DFT results

Within r²SCAN, interstitial Cl in TaSi2 (P6222) (another low site, Cl next to 5 Si and 2 Ta, host Si displaced off the lattice sites, 0.87 Å from the nearest ideal Si site) is found to have a shortest Cl-Si interatomic distance of 2.18 Å and a shortest Cl-Ta interatomic distance of 2.28 Å.